HSE06-D3(BJ)//r²SCAN+rVV10 gives the reaction Hf* + F* + SiBr4(g) → HfBr* + SiFBr3(g) at a top Hf atom (originally bonded to 5 F and 1 O) on amorphous HfO2 with 6.7 F per nm² (1.19 nm² cell) (remark: not checked against measurements; one patch of a glass that a learned potential made; the surface is metastable, as it has a lower form) a ligand uptake energy (negative = exothermic) of -0.46 eV.
rev-vdW-DF2//r²SCAN+rVV10 gives the reaction MoCl5 → MoCl4* + Cl* at a full inhibitor layer of (dimethylamino)trimethylsilane (bound by SiMe3(NMe2) → SiC5H14N* + ½ H2; 0.9 per nm²) on bare NiSi(010), in the setting Pnma, whose b is the shortest axis (1.13 nm² cell) (remark: not checked against measurements; other bonds change too; the slab has a lower form) an energy of the adsorbed products relative to the separated reactants of -3.41 eV.
r²SCAN on r²SCAN+rVV10 geometries predicts that a surface Si atom (bonded to 3 Co and 3 Si, and to Cl of the adsorbate; level with the adsorbate-free surface's top heavy atom) beside intact adsorbed AlMe2Cl on bare CoSi2(111), ending in a Si-Co-Si trilayer (coverage 0.91 per nm²) (remark: at best metastable, as a reacted form is lower) has a net Bader charge of the silicon atom in the ground state of 0.87 e and a final-state Bader charge of Si, including the core-hole charge of -0.06 e.
PBE0-D3(BJ)//ωB97X-D3(BJ) predicts that the dipolar dissociation (DD) channel e⁻ + BH2F → F⁻ + [BH2]⁺ + e⁻ (gas phase) (remark: not checked against measurements) has a thermochemical reaction threshold ΔE(0 K) of 12.32 eV.
HSE06 (partly with r²SCAN force constants) + T-matrix and Boltzmann transport gives C on Be's site in wurtzite BeO in P63mc (charge -4, C relaxed off the site, like an interstitial beside a vacancy, no free-carrier scattering, 1e20 defects/cm³, averaged over directions) (remark: the same calculation in r2SCAN missed its lab check on dopants that give free carriers; the defect's scattering is probably a little low) a 200 K lattice thermal conductivity of 121 W/m·K, a 400 K lattice thermal conductivity of 84.2 W/m·K and a 600 K lattice thermal conductivity of 68.6 W/m·K.
CCSD(T)//PBE0-D3(BJ) gives the gas-phase reaction [Sc(SMe)3]2 → 2 Sc(SMe)3 (remark: not checked against measurements) a dissociation enthalpy at 298 K of 282.0 kJ/mol.
rev-vdW-DF2//r²SCAN+rVV10 gives the etch step *IrO + *O → IrO2(g) (the Ir is an adatom, and takes O from the terrace) on Ir(111) at a terrace loading of 8.8 O/nm² (1.02 nm² supercell) (remark: not checked against measurements; a higher saddle may lie on the way; a structure isn't fully relaxed) an ETS − E_products(ads) of 1.24 eV.
r²SCAN+rVV10 predicts that an isolated Rh adatom on Ru(0001) (remark: this method missed its lab check on metal adatoms) has an E_ads (vs. isolated atom, negative = bound) of -4.908 eV.
r2SCAN predicts that C_i diffusion in TiN (path: the lowest for long-range travel) (remark: not checked against measurements) has a lowest principal value of the migration dipole tensor, P_saddle − ⟨P_ground⟩ with the ground state averaged over its orientations (positive when it dilates the lattice) of -14.7 eV, a ΔP2 (ΔP1 ≤ ΔP2 ≤ ΔP3), principal values of the saddle-point elastic dipole minus the orientation-averaged ground-state dipole, positive = expansive of -3.5 eV and a max. principal value of the migration dipole tensor, transition state minus orientational average of the ground state (> 0 for expansion) of 8.8 eV.
LAK on r²SCAN geometries gives an O atom (bonded to 2 In, 1 Ga and 1 Zn; 3.89 Å from the defect) at interstitial H (charge +1; as a hydroxyl; nearest metals Zn at 2.5 Å, Zn at 2.6 Å, In at 2.7 Å, In at 3.0 Å and Zn at 3.3 Å) in non-crystalline In–Ga–Zn oxide with [In]:[Ga]:[Zn] = 5:1:6 (remark: such values missed their lab check; a learned potential made the glass; the sign means little, as η is near 1) a C_Q(¹⁷O) of -2.85 MHz.
HSE06-D3(BJ)//r²SCAN+rVV10 gives the reaction In* + 3 F* + Si(CH3)3(OCH3)(g) → In vacancy + InF2(OCH3)(g) + SiF(CH3)3(g) at a top In atom (originally bonded to 3 O and 3 F) on fluorinated (111)-oriented slab of bixbyite In2O3 with 3.4 × 10¹⁴ fluorine atoms per cm² (1.78 nm² supercell) (remark: r2SCAN+rVV10 missed its lab check on which materials etch) an energy change of the overall reaction per etched atom of 5.94 eV.
r²SCAN ΔSCF on r²SCAN+rVV10 geometries gives an N atom (in C10H31N5Ta; bonded to H, 2 C and Ta) of reacted Ta(NMe2)5 (turned into C10H31N5Ta (with H from the slab, on O)) on hydroxylated α-cristobalite SiO2(101) (single silanols, 4.9 OH/nm²) (coverage 0.61 × 10¹⁴ cm⁻²) (remark: not checked against measurements; other products may be lower) a core-level N 1s binding-energy shift (relative to N bonded to 2 C and Ta in gaseous Ta(NMe2)5, the mean over its unlike such atoms) of 2.27 eV, an initial-state part of the N 1s shift (relative to N bonded to 2 C and Ta in gaseous Ta(NMe2)5, the mean over its unlike such atoms) of 2.19 eV and a final-state (screening) part of the N 1s shift (relative to N bonded to 2 C and Ta in gaseous Ta(NMe2)5, the mean over its unlike such atoms) of 0.08 eV.
one-shot HSE06 on r²SCAN+rVV10 orbitals and geometries predicts that a polar o-phase (Pca21) ZrO2 (110) film with 8 layers of metal ions and vacuum on both sides (top and bottom surfaces each losing 1 O per 37 Å² cell and gaining 2 Cl per O lost, polar direction c) (remark: not checked against measurements) has a γ_surf (mean of both faces, relative to the crystal and free HCl and H2O at 0 K) of 0.43 J/m2, an E_form referenced to monoclinic P21/c bulk and free molecular HCl and H2O at 0 K of 188.6 meV per cation, a polymorph energy of the bulk from which the slab was cut, measured from the monoclinic (P21/c) bulk of 62.4 meV per cation, a ΔE_rxn per O exchanged for 2 Cl (clean-slab reference, HCl consumed, H2O formed, negative if favored) of -2.543 eV and a shift in bulk-based ionization potential from the bare-slab value (averaged over both surfaces) of 2.67 eV.
r2SCAN gives a Ga atom (bonded to 5 O and 1 H; to 4 O without the defect; 2.14 Å from the defect) at interstitial H (charge -1; as H on metal; nearest metals In at 1.8 Å, Ga at 2.1 Å, Ga at 2.6 Å, Ga at 2.8 Å and Ga at 2.8 Å) in a-InGaZnO4 (cooling rate 3 K/ps) (remark: such values missed their lab check; a learned potential made the glass; usually not the lowest form at this charge; includes a lasting rearrangement of the glass) a ⁷¹Ga QCC (C_Q) of 14.1 MHz and an asymmetry parameter η of the electric field gradient tensor of 0.33.
PW6B95-D3(BJ)//ωB97X-D3(BJ) gives the gas-phase protolysis Si(CH3)3(N(CH3)2) + N2H4 → Si(CH3)3(NHNH2) + HN(CH3)2 (remark: the same calculation in ωB97M-V missed its lab check on activation energies) an enthalpy barrier at 298 K with respect to the free reactants on the singlet potential energy surface of 124.6 kJ/mol.
B2GP-PLYP-D3(BJ)//ωB97X-D3(BJ) predicts that gaseous TaCl2I (name: dichloroiodotantalum) (remark: not checked against measurements; a ground state's spin is unsure; probably a little low, as the bonds to iodine come out too short) has a vertical EA of 1.26 eV.
PBE0-D3(BJ) predicts that the gas-phase reaction YCp2(OtBu) → YCp2 + OtBu (remark: not checked against measurements) has a bond dissociation enthalpy at 298 K of 469.6 kJ/mol and an entropy of reaction, ΔS_rxn (T = 298 K, P = 1 bar) of 174 J/(mol K).
LAK on r²SCAN geometries gives an O atom (bonded to 2 In and 1 Ga at 1.82 to 2.20 Å) in non-crystalline In–Ga–Zn oxide with [In]:[Ga]:[Zn] = 5:1:3 (pristine structure from quench run 2) (remark: such values missed their lab check; a learned potential made the glass; the sign means little, as η is near 1) a C_Q(¹⁷O) of -4.30 MHz.
r²SCAN-D4/SMD//B3LYP-D4 with no outer waters and a literature proton hydration energy predicts that [Fe(H2O)6]²⁺(aq) ⇌ [Fe(OH)(H2O)5]⁺(aq) + H⁺(aq) (remark: the same calculation in ωB97M-V/SMD missed its lab check; the method's mean absolute error on like measurements is 4.0 log units) has a −log Ka at 25 °C of 7.0.
LAK on r²SCAN geometries gives an In atom (bonded to 6 O; to 5 O without the defect; 2.59 Å from the defect) at interstitial H (charge -1; as a hydroxyl; nearest metals In at 2.5 Å, In at 2.6 Å, In at 2.6 Å, In at 2.7 Å and In at 3.0 Å) in In-Zn-O in the amorphous phase (In:Zn at. ratio 5:1) (remark: such values missed their lab check, which had only other elements; a learned potential made the glass; it may ionize in a larger cell; metals trap two of the electrons, and in HSE06 such forms are almost never as stable as charge +1; includes a lasting rearrangement of the glass) a ¹¹⁵In quadrupolar coupling constant C_Q of -230 MHz.
a collision-limit estimate on PBE0-D3(BJ) predicts that the gas-phase reaction GeI4 → GeI3 + I (remark: not checked against measurements) has a maximum possible log10 k∞ at 200 °C, k∞ in s⁻¹ of -5.9, a maximum possible log10 k∞ at 300 °C, k∞ in s⁻¹ of -1.7 and a maximum possible log10 k∞ at 400 °C, k∞ in s⁻¹ of 1.2.
harmonic transition-state theory on r²SCAN+rVV10//rev-vdW-DF2 predicts that the β-Mo2N(001) surface reaction MoO(NH)Cl4(ad) + H(ad) → MoO(NH)Cl3(ad) + HCl(ad) (Mo/N termination) (remark: the same calculation in rev-vdW-DF2 missed its lab check on barriers; a much lower path may exist; only an estimate, as no saddle converged; further bonds break past the saddle) has a log10 of the forward reaction rate per site in s⁻¹ at unit coverages and 200 °C of -12.7, a log10 of the forward reaction rate per site in s⁻¹ at unit coverages and 300 °C of -8.0, a log10 of the forward reaction rate per site in s⁻¹ at unit coverages and 400 °C of -4.8 and a log10 kb (s⁻¹ per site, unit coverages) at 300 °C of -13.3.
transition-state theory on RPBE//r²SCAN+rVV10 gives the reaction NH3(g) → NH2* + H* (dissociative adsorption) at neighbouring atoms of two dimers in one row (bare Si and bare Si) on 2×1-reconstructed clean Si(001) (2.36 nm² supercell) (remark: r2SCAN+rVV10 missed its lab check on barriers; the path was followed in a higher electronic state) a log10(k/s⁻¹) from the adsorbed state at 1000 °C of 9.0.
rev-vdW-DF2 gives out-diffusion of boron at the (110) face of molybdenum (B_sub → B_ads at 1.8 atoms nm⁻², minimum-energy sites, subsurface site taken within the first 2.15 Å) (remark: not checked against measurements) an overall activation barrier Ea (not ZPE-corrected) of 0.44 eV, a ΔE_ZPE (transition state minus initial state) of -0.05 eV and a pre-exponential factor at 300 °C of 1e+13 s⁻¹.